{"formula": "a-InGaZnO (In:Ga:Zn = 2:1:1)", "case": "10 non-hydroxyl O atoms (those within 4 Å of the defect) at interstitial H (charge -1; as a hydroxyl; nearest metals Ga at 2.4 Å, In at 2.7 Å, In at 2.7 Å, In at 2.8 Å and In at 2.8 Å)", "xc": "r2SCAN meta-GGA", "remark": "not checked against measurements; a learned potential made the glass; metals trap two of the electrons, and in HSE06 such forms are almost never as stable as charge +1; without the cell's charged background, about 0.2 eV higher per unit of positive charge", "mean initial-state O 1s binding-energy shift (relative to the same atoms without the defect) [eV]": -0.26}
{"formula": "non-symmetric 83° GB on (7̄ 3̄ 2)_1/(1 3̄ 2)_2 in the θ phase of CuAl₂", "xc": "r2SCAN + Landauer transport", "remark": "this method missed its lab check on pure metals' clean boundaries; a form of nearly equal energy has another resistance", "specific resistance [fΩ m²]": 0.756, "mean electron reflection probability (incident from the (-7 -3 2) grain) [%]": 41.0, "mean electron reflection probability (incident from the (1 -3 2) grain) [%]": 42.2, "Landauer conductance per area [×10¹⁵ S/m²]": 0.5503}
{"formula": "amorphous Al2O3 with 7.2 OH per nm²", "case": "reaction [C4H10O3Si]H* + MoO2Cl2 → [C4H10O3Si]MoO2Cl* + HCl at a full inhibitor layer of butyltrihydroxysilane (bound by Si(nBu)(OH)3 + OH* → SiC4H11O3* + H2O; 3.6 per nm²), 1.11 nm² cell, gas at 10 Pa", "xc": "transition-state theory on HSE06-D3(BJ)//r2SCAN+rVV10", "remark": "not checked against measurements; an unconfirmed saddle; one patch of a glass that a learned potential made; the slab has a lower form; with estimated vibrations", "Arrhenius activation energy of the reaction from the adsorbed state (400 °C) [eV]": 0.87, "log10 of the rate constant of the reaction from the adsorbed state in s⁻¹ (400 °C)": 6.7, "log10 of the reaction probability per collision (400 °C)": -4.9}
{"formula": "silicon carbide (SiC)", "sg": "P6₃mc, #186", "case": "primary knock-on carbon atom, 4H polytype, on one of the polytype's inequivalent sites, bonded to 4 Si, 192-atom cell at 0 K, kicked along [0.59 -1 0.41 -0.04], 34° from pointing at a bonded neighbour, on a line that passes 0.4 Å from the C atom 3.0 Å ahead, one trajectory after a recoil of 29.7 eV", "xc": "RPBE on r2SCAN geometries", "remark": "not checked against measurements", "energy stored in the relaxed damage [eV]": 11.08}
{"formula": "gas-phase reaction AlH2(hmds) → AlH + SiMe3(NHSiMe3)", "case": "hmds: bis(trimethylsilyl)amido", "xc": "ωB97M(2)//PBE0-D3(BJ)", "remark": "not checked against measurements", "reaction enthalpy at 298 K [kJ/mol]": 210.6}
{"formula": "F diffusion toward the bulk at the Si-terminated TaSi₂(101̄2) surface", "case": "1.0 F atoms/nm², from its most stable site up to 2.15 Å deep to that 2.15 to 4.3 Å deep", "xc": "RPBE + harmonic transition-state theory on rescaled rev-vdW-DF2 geometries and vibrations", "remark": "not checked against measurements; a host atom moved far off its site; the saddle leads to a state with a displaced host atom", "log10 of the rate constant in s⁻¹ (200 °C)": 0.4, "log10 of the rate constant in s⁻¹ (300 °C)": 2.5, "log10 of the rate constant in s⁻¹ (400 °C)": 4.1}
{"formula": "a-InGaZnO (In:Ga:Zn = 1:1:4)", "case": "O atom (bonded to 1 In, 1 Ga and 2 Zn; 3.67 Å from the defect) at an O vacancy (charge +2; the missing O was bonded to 1 Ga and 3 Zn; nearest metals Zn at 2.2 Å, Zn at 2.4 Å, Ga at 2.4 Å, Zn at 2.6 Å and Ga at 3.1 Å)", "xc": "HSE06 on r2SCAN geometries", "remark": "such values missed their lab check; a learned potential made the glass", "quadrupole coupling C_Q of ¹⁷O [MHz]": -4.36}
{"formula": "atomic H adsorbed on Si-terminated CoSi2(111) precovered with 13.5 Si per nm²", "case": "1.12 nm² cell", "xc": "RPBE//rev-vdW-DF2", "remark": "the same calculation in rev-vdW-DF2 missed its lab check on clean surfaces", "formation energy (against H2(g)) [eV]": -0.32, "change in adsorption energy from the clean surface (positive if weaker) [eV]": -0.05}
{"formula": "reaction Sc(acac)* → Sc* + acac* on Al/Sc-terminated Al3Sc(111)", "case": "acac: acetylacetonate", "xc": "rev-vdW-DF2", "remark": "this method puts whole depositions too far uphill", "reaction energy (each species adsorbed separately) [eV]": 1.34}
{"formula": "gas-phase reaction Pb(NEt2)2 → Pb(NEt2) + NEt2", "xc": "CCSD(T)//PBE0-D3(BJ)", "remark": "not checked against measurements", "bond dissociation enthalpy at 298 K [kJ/mol]": 189.8}
{"formula": "the gas-phase dissociative electron attachment e⁻ + BHMeCl → BHMe⁻ + Cl", "xc": "PBE0-D3(BJ)//ωB97X-D3(BJ)", "remark": "not checked against measurements", "thermochemical threshold energy at 0 K [eV]": 5.43}
{"formula": "cubic boron nitride", "case": "substitutional Co impurity at the B site (Co_B), charge -1, 3 unpaired electrons, no free-carrier scattering, 1e20 defects/cm³", "xc": "HSE06 (partly with r2SCAN force constants) + T-matrix and Boltzmann transport", "remark": "the same calculation in r2SCAN missed its lab check on dopants that give free carriers; the defect's scattering is probably a little low; leaves out scattering by the defect's spin or reorientation", "reduction of the lattice thermal conductivity at 300 K [%]": 59, "added thermal resistivity at 300 K [m K/kW]": 1.6}